First-principles data

GFN1-xTB (tight binding) predicts that Ga4As3P (space group P-43m) has a bulk modulus of 61 GPa.